Relaxed structures from a DFT study of interstitial O near the interface of SiO2 on 4H-SiC(11-20)

They can include metastable forms and reference structures, such as a clean host or a free molecule. Learned potentials proposed many of the starting structures, and made any amorphous part.

A periodic cell (C80H4O58Si106), relaxed in r2SCAN:
248
Lattice="10.6618 0 0 0 10.0772 0 0.455 0.5969 26.1351" pbc="T T T"
Si 10.186 5.611 0.3
C 8.108 2.135 0.513
C 10.14 7.424 0.511
Si 2.862 0.222 0.606
C 2.844 2.131 0.564
C 1.048 4.594 0.627
C 4.572 7.107 0.647
C 6.462 9.524 0.588
Si 8.152 0.232 0.69
Si 1.033 2.687 0.733
Si 4.583 5.216 0.696
Si 6.369 7.63 0.663
C 1.143 9.628 0.694
Si 6.338 2.739 0.761
C 6.356 4.612 0.805
Si 1.234 7.79 0.814
O 9.529 5.51 1.768
Si 5.471 0.165 2.149
Si 9.094 7.679 2.143
Si 0.138 0.202 2.186
C 0.127 2.097 2.231
Si 3.698 2.705 2.177
Si 9.004 2.695 2.151
C 3.67 4.59 2.222
Si 1.882 5.217 2.242
C 7.274 7.087 2.218
Si 3.724 7.739 2.236
C 3.695 9.645 2.183
C 9.036 9.637 2.196
C 5.463 2.058 2.252
C 1.964 7.09 2.324
Si 7.137 5.207 2.375
C 8.858 4.516 2.534
Si 2.804 0.187 3.735
Si 8.139 0.176 3.74
C 2.788 2.082 3.727
C 8.12 2.075 3.734
C 1.026 9.631 3.738
C 6.362 9.619 3.715
Si 1.004 2.704 3.779
Si 6.333 2.679 3.795
C 0.991 4.586 3.788
Si 4.529 5.215 3.796
C 4.601 7.115 3.767
C 9.907 7.115 3.79
Si 1.02 7.737 3.804
Si 6.383 7.737 3.757
C 6.272 4.567 3.866
Si 9.876 5.206 3.928
Si 0.129 0.182 5.294
Si 5.46 0.171 5.281
C 0.121 2.075 5.315
C 5.447 2.061 5.323
Si 3.669 2.694 5.293
Si 9.003 2.694 5.311
C 3.648 4.585 5.326
Si 1.885 5.219 5.332
C 1.91 7.115 5.333
C 7.243 7.111 5.311
Si 3.689 7.738 5.303
Si 9.017 7.747 5.312
C 3.681 9.626 5.285
C 9.011 9.634 5.298
C 8.991 4.576 5.427
Si 7.217 5.214 5.364
Si 2.79 0.178 6.833
Si 8.119 0.178 6.841
C 2.782 2.072 6.834
C 4.571 7.11 6.84
Si 6.348 7.734 6.845
C 1.012 9.628 6.842
C 6.342 9.62 6.831
C 8.111 2.068 6.851
Si 1.005 2.698 6.861
Si 6.334 2.692 6.864
C 1.003 4.587 6.875
C 6.327 4.582 6.887
Si 4.555 5.215 6.861
Si 9.891 5.219 6.913
C 9.902 7.115 6.86
Si 1.016 7.738 6.863
C 5.445 2.07 8.402
C 10.776 2.076 8.406
Si 3.667 2.694 8.38
Si 8.999 2.698 8.398
C 3.673 4.583 8.399
C 9.003 4.586 8.432
Si 1.901 5.217 8.409
Si 7.228 5.216 8.414
C 1.906 7.114 8.398
C 7.237 7.111 8.385
Si 3.683 7.734 8.377
Si 9.013 7.739 8.393
C 3.674 9.622 8.377
C 9.004 9.627 8.384
Si 5.45 10.252 8.379
Si 10.78 10.258 8.388
C 2.775 2.067 9.91
C 8.107 2.073 9.936
Si 6.331 2.695 9.947
C 6.344 4.584 9.95
Si 4.569 5.212 9.935
Si 9.902 5.218 9.947
C 4.578 7.106 9.904
C 9.91 7.113 9.93
Si 1.02 7.739 9.934
Si 6.354 7.736 9.919
C 1.002 9.631 9.933
C 6.334 9.625 9.923
Si 2.78 10.251 9.92
Si 8.112 10.255 9.924
Si 1.001 2.699 9.954
C 1.016 4.587 9.951
Si 3.656 2.689 11.444
C 7.268 7.114 11.449
Si 3.692 7.722 11.435
C 5.432 2.075 11.491
C 10.762 2.09 11.517
Si 8.991 2.7 11.474
C 3.683 4.571 11.472
C 9.021 4.588 11.477
Si 1.917 5.219 11.487
Si 7.244 5.216 11.478
C 1.917 7.113 11.465
Si 9.039 7.745 11.468
C 3.666 9.612 11.46
C 8.995 9.631 11.462
Si 5.431 10.26 11.463
Si 10.771 10.267 11.479
C 2.725 2.044 12.925
C 4.638 7.045 12.907
C 8.072 2.057 13.005
Si 6.318 2.697 13.05
C 6.366 4.58 13.033
Si 4.585 5.168 13.015
Si 9.938 5.241 12.986
C 9.942 7.124 13.014
Si 6.372 7.749 12.961
Si 1.062 7.753 13.018
C 0.987 9.629 13.017
C 6.294 9.639 12.997
Si 2.754 10.242 12.997
Si 8.072 10.237 12.997
Si 1.007 2.734 13.069
C 1.069 4.631 13.061
Si 3.847 7.69 14.407
Si 3.555 2.604 14.452
Si 8.963 2.741 14.452
C 9.026 4.621 14.494
Si 7.277 5.31 14.508
C 2.064 7.216 14.538
C 7.251 7.17 14.508
Si 9.01 7.714 14.539
C 3.71 9.531 14.489
C 8.977 9.569 14.478
Si 10.687 10.226 14.522
C 5.344 2.05 14.579
C 10.708 2.046 14.592
C 3.712 4.508 14.603
Si 1.98 5.336 14.611
Si 5.437 10.231 14.592
H 8.485 9.947 15.383
H 2.856 2.09 15.645
O 4.748 7.27 15.744
O 0.949 5.069 15.841
O 3.049 9.486 15.817
O 6.188 9.474 15.847
O 5.457 2.706 15.893
O 6.427 5.018 15.873
Si 10.004 5.326 15.93
O 9.689 6.936 15.867
O 0.55 9.473 15.875
O 8.439 2.349 15.974
O 0.329 2.446 15.997
Si 4.978 4.3 16.001
Si 6.285 7.826 15.98
Si 1.773 8.413 15.967
Si 9.676 2.817 16.947
O 9.59 4.435 17.234
O 1.657 7.6 17.35
O 4.356 4.647 17.439
O 6.937 7.489 17.433
O 9.685 2.066 18.341
Si 1.753 7.822 18.944
Si 7.188 8.155 18.904
O 8.629 8.919 18.913
Si 4.574 4.31 18.995
O 5.882 9.094 19.131
O 3.339 8.056 19.183
O 4.068 2.822 19.278
O 0.661 8.969 19.318
O 6.139 4.385 19.369
O 3.71 10.45 19.617
Si 4.429 9.048 19.833
Si 9.323 2.136 19.91
O 3.746 5.327 19.91
O 1.421 6.531 19.872
Si 9.853 9.245 19.948
O 7.774 2.486 20.144
Si 3.328 1.777 20.228
O 1.742 2.059 20.209
O 7.248 7.137 20.153
O 9.698 0.683 20.464
Si 6.899 3.738 20.648
O 10.182 3.234 20.718
Si 2.481 5.738 20.82
Si 1.008 3.012 21.289
O 7.782 4.897 21.328
O 9.723 8.4 21.306
O 1.739 4.445 21.423
O 4.623 8.666 21.389
Si 7.236 6.389 21.59
O 3.732 1.825 21.789
O 5.836 3.276 21.751
O 3.068 6.631 22.046
O 5.716 6.394 22.162
Si 4.464 7.399 22.377
Si 5.025 2.228 22.651
O 8.184 7.03 22.741
O 1.028 2.298 22.755
Si 9.034 8.408 22.758
O 5.902 0.923 22.957
O 8.01 9.608 23.078
O 10.241 8.463 23.843
Si 7.201 0.673 23.888
O 8.049 2.058 23.892
O 4.496 7.953 23.891
O 4.581 2.91 24.034
O 10.041 3.757 23.991
Si 0.873 3.142 24.125
O 2.26 4.008 24.282
O 7.592 4.568 24.447
Si 8.649 3.308 24.721
Si 3.669 3.687 25.094
Si 10.429 9.203 25.265
Si 4.039 8.418 25.356
O 1.102 10.15 25.424
O 6.515 10.445 25.35
O 4.351 5.123 25.493
O 9.442 5.717 25.492
Si 7.806 5.819 25.49
O 7.473 7.435 25.461
O 3.951 10.055 25.477
O 9.224 10.266 25.45
O 0.747 2.525 25.619
O 2.534 7.835 25.642
H 6.021 2.878 25.741
H 2.227 5.462 25.997

A periodic cell (C80H4O58Si106, charge -1, net moment 1 μB), relaxed in r2SCAN:
248
Lattice="10.6618 0 0 0 10.0772 0 0.455 0.5969 26.1351" pbc="T T T"
C 8.058 2.088 0.546
Si 2.788 0.16 0.623
C 2.838 2.067 0.595
C 6.39 9.475 0.646
Si 8.079 0.208 0.705
Si 1.037 2.698 0.691
Si 9.929 5.361 0.723
C 4.546 7.07 0.678
C 10.035 7.231 0.709
Si 6.343 7.592 0.688
Si 6.317 2.713 0.827
Si 4.588 5.18 0.752
C 1.069 9.517 0.758
C 0.915 4.546 0.902
C 6.343 4.584 0.873
Si 1.163 7.664 0.877
Si 9.028 2.724 2.103
Si 5.434 0.141 2.177
Si 0.118 0.185 2.211
C 0.133 2.067 2.222
Si 3.686 2.66 2.196
C 7.278 7.091 2.244
Si 9.046 7.769 2.22
C 3.664 9.613 2.204
C 9.002 9.656 2.221
C 5.445 2.027 2.307
C 3.692 4.549 2.268
C 9.049 4.618 2.257
Si 1.936 5.19 2.3
Si 7.27 5.213 2.328
Si 3.718 7.717 2.255
C 1.982 7.054 2.376
Si 2.794 0.169 3.748
C 8.141 2.088 3.719
C 6.357 9.61 3.737
Si 8.128 0.196 3.751
C 2.788 2.058 3.755
Si 1.011 2.683 3.77
Si 6.356 2.676 3.798
C 1.028 4.566 3.83
C 6.361 4.566 3.836
Si 4.59 5.195 3.792
Si 9.923 5.211 3.792
C 4.615 7.097 3.784
C 9.92 7.115 3.778
Si 1.036 7.728 3.821
Si 6.384 7.727 3.771
C 1.02 9.616 3.765
Si 0.134 0.172 5.303
Si 5.467 0.165 5.288
C 0.131 2.062 5.319
C 5.466 2.056 5.333
Si 3.687 2.681 5.295
Si 9.021 2.693 5.283
C 3.696 4.572 5.331
C 9.029 4.581 5.33
Si 1.922 5.204 5.342
Si 7.253 5.206 5.343
C 7.26 7.102 5.32
Si 3.704 7.723 5.309
Si 9.03 7.733 5.309
C 3.69 9.612 5.296
C 9.016 9.624 5.3
C 1.927 7.101 5.35
Si 2.803 0.166 6.836
Si 8.133 0.172 6.836
C 2.799 2.061 6.841
C 8.132 2.066 6.838
C 4.592 7.099 6.848
Si 6.367 7.726 6.846
C 6.356 9.614 6.838
Si 1.022 2.686 6.854
Si 6.355 2.685 6.86
C 1.031 4.574 6.877
C 6.362 4.574 6.878
Si 4.588 5.204 6.858
Si 9.919 5.209 6.857
C 9.921 7.106 6.854
Si 1.035 7.728 6.866
C 1.024 9.616 6.85
C 5.465 2.061 8.402
C 10.795 2.064 8.402
Si 3.687 2.683 8.377
Si 9.02 2.688 8.38
C 3.698 4.572 8.397
C 9.03 4.577 8.394
Si 1.923 5.205 8.405
Si 7.255 5.207 8.399
C 1.927 7.102 8.402
C 7.259 7.102 8.386
Si 3.703 7.723 8.377
Si 9.033 7.728 8.385
C 3.691 9.611 8.38
C 9.02 9.617 8.381
Si 5.467 10.243 8.379
Si 10.797 10.248 8.386
C 2.795 2.056 9.908
C 8.127 2.063 9.924
Si 1.021 2.687 9.944
Si 6.351 2.685 9.94
C 1.038 4.575 9.947
C 6.369 4.574 9.94
Si 4.593 5.201 9.929
Si 9.925 5.207 9.923
C 4.599 7.095 9.905
C 9.931 7.102 9.923
Si 1.04 7.728 9.932
Si 6.375 7.725 9.917
C 1.02 9.619 9.931
C 6.354 9.615 9.922
Si 2.799 10.24 9.917
Si 8.131 10.245 9.917
Si 3.677 2.677 11.436
C 7.288 7.102 11.447
Si 3.713 7.71 11.432
C 5.453 2.063 11.486
C 10.781 2.078 11.505
Si 9.011 2.689 11.459
C 3.706 4.56 11.465
C 9.044 4.577 11.459
Si 1.939 5.208 11.48
Si 7.266 5.204 11.467
C 1.938 7.102 11.464
Si 9.059 7.732 11.461
C 3.687 9.6 11.457
C 9.015 9.619 11.456
Si 5.451 10.248 11.458
Si 10.791 10.255 11.47
C 2.746 2.032 12.916
C 4.657 7.033 12.905
C 8.091 2.043 12.99
Si 6.339 2.685 13.042
C 6.388 4.567 13.022
Si 4.606 5.156 13.008
Si 9.96 5.229 12.974
C 9.963 7.111 13.008
Si 1.082 7.74 13.016
Si 6.392 7.735 12.958
C 1.008 9.615 13.005
C 6.314 9.626 12.992
Si 2.774 10.23 12.99
Si 8.091 10.223 12.988
Si 1.029 2.723 13.05
C 1.092 4.62 13.053
Si 3.576 2.59 14.443
Si 8.986 2.728 14.432
Si 3.865 7.679 14.405
C 9.047 4.606 14.48
Si 7.298 5.295 14.499
C 2.082 7.208 14.542
C 7.27 7.155 14.504
Si 9.029 7.696 14.536
C 3.731 9.521 14.482
C 8.996 9.553 14.469
Si 10.704 10.217 14.5
C 5.366 2.034 14.571
C 10.731 2.035 14.558
C 3.735 4.494 14.591
Si 2.002 5.325 14.607
Si 5.46 10.215 14.587
H 8.511 9.934 15.375
H 2.879 2.076 15.635
O 4.765 7.256 15.738
O 0.972 5.058 15.836
O 3.073 9.482 15.81
O 6.208 9.454 15.841
O 5.476 2.687 15.886
O 6.45 4.994 15.86
Si 10.023 5.3 15.927
O 9.705 6.912 15.861
O 0.573 9.482 15.855
O 8.473 2.319 15.95
O 0.367 2.435 15.954
Si 4.998 4.281 15.995
Si 6.304 7.806 15.983
Si 1.791 8.419 15.969
Si 9.719 2.771 16.924
O 9.617 4.389 17.219
O 4.359 4.639 17.41
O 6.949 7.446 17.427
O 1.649 7.652 17.37
O 9.768 1.968 18.282
Si 7.132 8.087 18.926
Si 4.497 4.432 19.002
Si 1.654 7.986 18.956
O 8.525 8.917 18.977
O 5.809 8.986 19.106
O 3.162 8.454 19.221
O 0.493 9.058 19.276
O 3.793 3.064 19.393
O 6.046 4.377 19.413
O 3.777 5.66 19.748
O 4.096 0.627 19.822
Si 9.334 2.155 19.834
O 7.786 2.553 19.915
O 1.383 6.692 19.882
Si 4.427 9.155 19.91
Si 9.733 9.284 20.012
O 7.201 7.055 20.157
O 1.694 1.886 20.309
Si 3.304 1.889 20.367
O 9.569 0.724 20.505
O 10.201 3.285 20.562
Si 6.878 3.674 20.613
Si 2.477 5.829 20.713
O 1.845 4.417 21.048
Si 0.995 3.054 21.228
O 7.725 4.827 21.34
O 9.668 8.442 21.376
O 4.592 8.603 21.412
Si 7.18 6.313 21.603
O 5.936 3.024 21.718
O 3.631 2.022 21.939
O 3.013 6.591 22.049
O 5.657 6.324 22.173
Si 4.415 7.339 22.401
Si 5.02 2.168 22.726
O 1.008 2.62 22.744
O 8.124 6.964 22.737
Si 8.957 8.343 22.821
O 5.689 0.723 22.991
O 7.895 9.516 23.14
O 0.58 5.278 23.713
H 1.436 5.714 23.704
O 9.737 3.439 23.878
O 4.417 7.87 23.923
O 10.125 8.333 23.944
Si 6.991 10.596 23.937
O 7.686 1.955 24.03
Si 0.746 3.643 24.034
O 4.801 2.892 24.134
O 2.454 3.916 24.299
O 7.457 4.53 24.487
Si 8.457 3.194 24.724
Si 3.756 3.623 25.129
Si 3.961 8.337 25.391
Si 10.289 9.02 25.388
O 6.356 10.248 25.411
O 0.662 2.839 25.536
Si 7.747 5.745 25.53
O 7.447 7.379 25.499
O 0.931 10.025 25.54
O 3.825 9.971 25.486
O 9.101 10.113 25.516
O 4.398 5.072 25.572
O 9.353 5.577 25.678
O 2.464 7.73 25.701
H 5.994 2.83 25.832

A periodic cell (C80H4O58Si106, charge -2), relaxed in r2SCAN:
248
Lattice="10.6618 0 0 0 10.0772 0 0.455 0.5969 26.1351" pbc="T T T"
Si 2.771 0.177 0.624
C 2.824 2.077 0.6
C 8.059 2.076 0.552
C 6.387 9.462 0.647
Si 8.077 0.196 0.708
Si 1.023 2.791 0.71
Si 4.574 5.167 0.739
Si 9.998 5.314 0.742
C 4.542 7.065 0.67
C 10.032 7.216 0.715
Si 6.342 7.577 0.692
Si 6.316 2.705 0.829
C 0.969 4.591 0.83
C 1.065 9.507 0.764
C 6.339 4.576 0.878
Si 1.164 7.642 0.867
Si 9.032 2.722 2.109
Si 5.423 0.133 2.172
Si 0.114 0.183 2.21
C 0.126 2.053 2.225
Si 3.677 2.662 2.187
Si 1.894 5.16 2.24
Si 9.046 7.751 2.215
C 3.655 9.607 2.204
C 8.997 9.642 2.223
C 5.44 2.017 2.308
C 3.683 4.543 2.264
C 9.026 4.609 2.269
Si 7.266 5.197 2.335
C 7.271 7.079 2.251
Si 3.704 7.705 2.25
C 1.978 7.041 2.373
Si 2.785 0.162 3.744
Si 8.122 0.185 3.747
C 8.132 2.076 3.727
C 6.35 9.6 3.738
C 2.782 2.05 3.756
Si 1.002 2.684 3.762
Si 6.348 2.668 3.797
C 1.029 4.561 3.841
C 6.344 4.557 3.845
Si 4.572 5.183 3.782
Si 9.923 5.193 3.784
C 4.607 7.087 3.784
C 9.915 7.102 3.782
Si 1.033 7.714 3.81
Si 6.376 7.715 3.767
C 1.014 9.604 3.77
Si 0.128 0.163 5.297
Si 5.459 0.155 5.283
C 5.457 2.046 5.337
C 0.125 2.052 5.323
Si 3.677 2.673 5.288
Si 9.016 2.684 5.28
C 3.687 4.563 5.335
C 9.021 4.57 5.336
Si 1.911 5.19 5.335
Si 7.246 5.193 5.339
C 7.253 7.091 5.323
Si 3.696 7.712 5.303
Si 9.025 7.72 5.303
C 3.683 9.602 5.299
C 9.009 9.612 5.302
C 1.92 7.09 5.353
Si 2.795 0.157 6.831
Si 8.126 0.161 6.832
C 2.792 2.05 6.844
C 8.125 2.055 6.843
Si 1.014 2.677 6.85
Si 6.36 7.715 6.841
C 6.35 9.602 6.84
Si 6.347 2.674 6.857
C 1.024 4.565 6.888
C 6.354 4.563 6.882
Si 4.579 5.193 6.853
Si 9.913 5.196 6.854
C 4.585 7.089 6.85
C 9.915 7.094 6.857
Si 1.029 7.716 6.861
C 1.017 9.606 6.854
C 5.457 2.05 8.405
C 10.787 2.054 8.408
Si 3.679 2.673 8.373
Si 9.013 2.678 8.378
C 3.691 4.562 8.401
C 9.023 4.566 8.399
Si 1.916 5.194 8.404
Si 7.248 5.195 8.397
C 1.92 7.092 8.405
C 7.252 7.091 8.389
Si 3.696 7.712 8.373
Si 9.027 7.717 8.381
C 3.684 9.601 8.383
C 9.014 9.606 8.384
Si 5.461 10.233 8.375
Si 10.791 10.237 8.383
C 2.788 2.045 9.911
C 8.12 2.052 9.927
Si 1.014 2.677 9.943
Si 6.344 2.674 9.938
C 6.362 4.563 9.944
Si 4.586 5.19 9.927
Si 9.919 5.196 9.921
C 4.593 7.085 9.908
C 9.924 7.091 9.926
Si 1.034 7.717 9.93
Si 6.368 7.714 9.914
C 1.014 9.609 9.934
C 6.347 9.604 9.925
Si 2.792 10.229 9.914
Si 8.124 10.234 9.914
C 1.032 4.564 9.954
Si 3.67 2.666 11.436
C 7.282 7.091 11.45
Si 3.707 7.699 11.431
C 5.445 2.052 11.488
C 10.774 2.067 11.511
Si 9.004 2.678 11.457
C 3.699 4.549 11.47
C 9.037 4.566 11.462
Si 1.932 5.197 11.48
Si 7.259 5.193 11.466
C 1.932 7.091 11.467
Si 9.053 7.722 11.459
C 3.68 9.589 11.46
C 9.008 9.608 11.458
Si 5.445 10.237 11.456
Si 10.785 10.244 11.47
C 2.739 2.022 12.921
C 4.651 7.022 12.909
C 8.083 2.033 12.991
Si 6.331 2.673 13.04
C 6.381 4.557 13.025
Si 4.599 5.145 13.01
Si 9.954 5.218 12.973
C 9.957 7.1 13.01
Si 1.077 7.729 13.016
Si 6.387 7.724 12.958
C 1.002 9.605 13.008
C 6.307 9.615 12.993
Si 2.768 10.219 12.991
Si 8.085 10.212 12.987
Si 1.021 2.712 13.054
C 1.085 4.609 13.058
Si 3.57 2.581 14.445
Si 8.977 2.718 14.43
Si 3.86 7.667 14.407
C 9.041 4.596 14.481
Si 7.29 5.285 14.5
C 7.264 7.145 14.507
C 2.077 7.196 14.544
Si 9.023 7.685 14.534
C 3.724 9.509 14.484
C 8.99 9.542 14.47
Si 10.698 10.206 14.501
C 5.359 2.024 14.572
C 10.721 2.023 14.565
C 3.729 4.483 14.598
Si 1.995 5.313 14.609
Si 5.453 10.204 14.585
H 8.505 9.922 15.376
H 2.875 2.067 15.639
O 4.762 7.248 15.742
O 0.964 5.045 15.839
O 6.203 9.447 15.842
O 3.066 9.47 15.812
O 8.455 2.313 15.946
O 5.472 2.675 15.888
O 6.445 4.984 15.863
Si 10.016 5.289 15.926
O 9.7 6.901 15.861
O 0.566 9.468 15.857
O 0.348 2.421 15.964
Si 4.993 4.269 16.002
Si 6.302 7.799 15.987
Si 1.784 8.404 15.97
Si 9.695 2.762 16.928
O 9.602 4.381 17.218
O 4.363 4.62 17.423
O 6.956 7.448 17.429
O 1.639 7.631 17.365
O 9.716 1.961 18.286
Si 7.156 8.081 18.933
Si 4.516 4.412 19.017
Si 1.679 7.959 18.954
O 8.557 8.898 18.978
O 5.841 8.992 19.121
O 3.201 8.405 19.178
O 0.529 9.041 19.285
O 3.817 3.044 19.411
O 6.071 4.349 19.408
O 4.066 0.6 19.768
O 3.805 5.641 19.767
Si 9.331 2.144 19.853
O 1.41 6.67 19.883
Si 4.437 9.14 19.895
O 7.78 2.515 19.987
Si 9.765 9.268 20.019
O 7.222 7.037 20.152
O 1.697 1.878 20.291
Si 3.305 1.86 20.365
O 9.602 0.71 20.503
O 10.213 3.283 20.544
Si 6.869 3.66 20.645
Si 2.499 5.808 20.729
O 1.869 4.392 21.038
Si 1.002 3.04 21.228
O 7.721 4.818 21.355
O 9.697 8.428 21.38
O 4.579 8.607 21.401
Si 7.192 6.312 21.612
O 5.887 3.048 21.733
O 3.637 1.943 21.935
O 3.027 6.587 22.054
O 5.668 6.344 22.169
Si 4.422 7.351 22.41
Si 5.012 2.142 22.744
O 1 2.583 22.732
O 8.143 6.963 22.731
Si 8.981 8.339 22.829
O 5.723 0.711 22.972
O 7.919 9.517 23.125
O 0.584 5.243 23.627
H 1.419 5.707 23.722
O 9.748 3.405 23.869
O 4.434 7.903 23.917
Si 7.014 10.59 23.94
O 7.69 1.956 24.035
Si 0.763 3.628 24.029
O 10.142 8.33 23.95
O 4.789 2.841 24.156
O 2.477 3.88 24.224
O 7.482 4.527 24.496
Si 8.477 3.188 24.737
Si 3.736 3.618 25.129
Si 3.966 8.366 25.391
Si 10.287 9.006 25.408
O 6.368 10.224 25.402
O 0.68 2.869 25.543
O 4.431 5.053 25.538
O 7.463 7.366 25.509
O 3.842 10.002 25.489
O 9.086 10.093 25.515
Si 7.778 5.731 25.556
O 0.907 10.038 25.555
O 9.38 5.554 25.701
O 2.465 7.786 25.664
H 5.997 2.817 25.834

A periodic cell (C80H4O58Si106, charge -2), relaxed in r2SCAN:
248
Lattice="10.6618 0 0 0 10.0772 0 0.455 0.5969 26.1351" pbc="T T T"
C 10.125 7.22 0.46
Si 2.815 0.18 0.634
C 2.828 2.083 0.604
C 8.055 2.067 0.564
C 6.419 9.453 0.63
Si 8.104 0.189 0.703
Si 1.015 2.706 0.743
C 4.56 7.066 0.685
Si 6.358 7.564 0.693
C 1.104 9.543 0.743
Si 6.312 2.689 0.841
Si 4.58 5.173 0.781
Si 1.2 7.686 0.826
C 0.828 4.551 0.931
C 6.311 4.553 0.914
H 10.567 4.514 1.576
Si 9.089 7.618 2.097
Si 5.446 0.112 2.173
Si 0.122 0.152 2.21
C 0.117 2.021 2.244
Si 3.681 2.651 2.206
Si 8.996 2.704 2.161
C 7.29 7.031 2.227
C 3.674 9.596 2.209
C 9.029 9.559 2.184
C 5.437 1.995 2.317
C 3.661 4.537 2.279
Si 1.892 5.175 2.285
C 1.974 7.047 2.346
Si 3.717 7.698 2.254
Si 7.287 5.138 2.364
C 8.94 4.477 2.453
Si 2.793 0.139 3.748
Si 8.135 0.108 3.734
C 8.119 1.982 3.749
C 9.923 7.054 3.736
C 6.358 9.551 3.729
C 2.781 2.027 3.763
Si 6.352 2.632 3.811
Si 0.999 2.654 3.775
C 1.018 4.534 3.841
Si 9.881 5.139 3.8
Si 4.565 5.156 3.805
C 4.611 7.059 3.781
Si 1.026 7.686 3.801
Si 6.394 7.671 3.75
C 1.022 9.576 3.764
C 6.313 4.522 3.868
Si 0.13 0.13 5.294
Si 5.467 0.12 5.279
C 0.122 2.02 5.328
C 5.453 2.009 5.346
Si 3.677 2.645 5.299
Si 9.006 2.647 5.284
C 3.672 4.535 5.349
Si 1.9 5.161 5.342
Si 7.244 5.152 5.348
C 1.921 7.061 5.343
C 7.258 7.053 5.315
Si 3.699 7.683 5.301
Si 9.032 7.675 5.274
C 3.687 9.572 5.298
C 9.019 9.562 5.297
C 9.018 4.534 5.388
C 2.789 2.021 6.849
C 4.587 7.059 6.848
C 9.917 7.06 6.846
Si 6.365 7.681 6.833
C 6.353 9.568 6.836
Si 2.797 10.205 6.83
Si 8.13 10.202 6.824
C 8.123 2.018 6.851
Si 1.011 2.648 6.854
Si 6.347 2.642 6.861
C 1.02 4.535 6.893
C 6.349 4.531 6.894
Si 4.577 5.163 6.86
Si 9.906 5.162 6.876
Si 1.028 7.687 6.854
C 1.02 9.576 6.851
C 5.456 2.021 8.409
C 10.785 2.026 8.411
Si 3.679 2.646 8.376
Si 9.01 2.65 8.382
C 3.689 4.535 8.408
C 9.02 4.538 8.422
Si 1.915 5.168 8.405
Si 7.247 5.166 8.403
C 1.921 7.065 8.402
C 7.253 7.062 8.386
Si 3.698 7.685 8.37
Si 9.028 7.688 8.372
C 3.686 9.573 8.38
C 9.015 9.576 8.38
Si 5.463 10.204 8.37
Si 10.791 10.21 8.38
C 2.786 2.021 9.913
C 8.118 2.027 9.931
Si 6.343 2.649 9.939
Si 1.012 2.654 9.943
Si 4.585 5.166 9.929
Si 9.916 5.172 9.93
C 4.593 7.061 9.906
C 9.925 7.068 9.923
Si 1.034 7.693 9.926
Si 6.369 7.69 9.91
C 1.014 9.585 9.931
C 6.348 9.579 9.921
Si 2.792 10.206 9.91
Si 8.125 10.209 9.909
C 1.03 4.541 9.957
C 6.36 4.538 9.951
Si 3.668 2.646 11.435
C 7.282 7.07 11.449
Si 3.707 7.679 11.428
C 5.443 2.032 11.49
C 10.772 2.047 11.511
Si 9.002 2.657 11.458
C 3.697 4.529 11.472
C 9.036 4.546 11.47
Si 1.931 5.177 11.481
Si 7.258 5.173 11.469
C 1.932 7.071 11.466
Si 9.053 7.702 11.455
C 3.68 9.569 11.456
C 9.008 9.588 11.454
Si 5.445 10.217 11.451
Si 10.784 10.224 11.465
C 2.736 2.005 12.92
C 4.65 7.005 12.907
C 8.08 2.016 12.992
Si 6.328 2.658 13.039
C 6.379 4.541 13.03
Si 4.598 5.128 13.009
Si 9.952 5.202 12.976
C 9.956 7.084 13.008
Si 1.076 7.714 13.013
Si 6.386 7.707 12.955
C 1.001 9.589 13.004
C 6.307 9.598 12.988
Si 2.767 10.203 12.982
Si 8.084 10.196 12.982
Si 1.019 2.696 13.051
C 1.083 4.594 13.06
Si 3.566 2.568 14.442
Si 8.973 2.705 14.427
Si 3.86 7.655 14.403
C 9.038 4.585 14.484
Si 7.287 5.273 14.503
C 7.262 7.133 14.508
C 2.076 7.185 14.546
Si 9.021 7.674 14.53
C 3.725 9.497 14.472
C 8.988 9.529 14.465
Si 10.695 10.195 14.493
C 5.354 2.013 14.569
C 10.717 2.012 14.56
C 3.726 4.47 14.595
Si 1.994 5.301 14.61
Si 5.451 10.195 14.574
H 8.503 9.911 15.371
H 2.872 2.057 15.639
O 4.76 7.244 15.742
O 0.963 5.04 15.842
O 6.2 9.446 15.833
O 3.066 9.471 15.798
O 8.454 2.303 15.945
O 5.472 2.665 15.885
O 6.44 4.976 15.869
Si 10.014 5.284 15.924
O 9.699 6.895 15.861
O 0.565 9.465 15.851
O 0.346 2.414 15.959
Si 4.99 4.257 15.997
Si 6.298 7.799 15.981
Si 1.787 8.406 15.962
Si 9.694 2.761 16.918
O 9.6 4.379 17.217
O 4.347 4.615 17.411
O 6.942 7.476 17.435
O 1.653 7.669 17.379
O 9.716 1.975 18.286
Si 1.666 8.111 18.939
Si 7.144 8.167 18.911
O 8.526 9.02 18.92
Si 4.486 4.509 19.014
O 5.824 9.075 19.092
O 3.174 8.603 19.162
O 0.497 9.194 19.201
O 6.036 4.465 19.424
O 3.776 3.174 19.489
O 3.759 5.778 19.684
O 4.11 0.738 19.84
Si 9.303 2.223 19.836
O 7.754 2.613 19.938
O 1.401 6.876 19.934
Si 4.441 9.261 19.896
Si 9.738 9.381 19.957
O 7.251 7.145 20.144
O 1.686 1.989 20.372
Si 3.298 1.971 20.433
O 9.558 0.8 20.518
O 10.182 3.378 20.504
Si 6.858 3.754 20.63
Si 2.497 5.962 20.702
O 1.797 4.572 20.981
Si 0.967 3.209 21.212
O 7.743 4.897 21.324
O 9.688 8.498 21.289
O 4.598 8.687 21.387
Si 7.238 6.398 21.593
O 5.895 3.136 21.733
O 3.628 2.051 22.002
O 3.079 6.662 22.038
O 5.717 6.43 22.151
Si 4.465 7.427 22.396
O 0.951 2.91 22.747
O 8.221 7.025 22.703
Si 5.034 2.235 22.761
Si 9.012 8.434 22.758
O 5.754 0.81 22.983
O 7.92 9.573 23.08
O 10.221 8.501 23.826
Si 7.059 0.581 23.927
O 9.757 3.65 23.937
O 4.498 7.958 23.909
O 7.795 2.004 23.988
O 4.809 2.938 24.168
Si 0.767 3.811 24.151
O 2.469 3.96 24.27
O 0.638 5.529 24.366
O 7.454 4.549 24.532
Si 8.494 3.245 24.769
Si 3.738 3.663 25.15
Si 10.375 9.144 25.306
Si 4.025 8.375 25.392
O 6.421 10.281 25.387
O 7.44 7.359 25.493
O 3.894 10.01 25.503
O 0.994 10.161 25.509
O 9.132 10.167 25.469
O 0.674 2.87 25.551
O 4.382 5.105 25.585
Si 7.744 5.732 25.617
O 2.522 7.786 25.649
Si 10.858 6.042 25.841
H 5.987 2.795 25.851
O 9.306 5.548 25.899
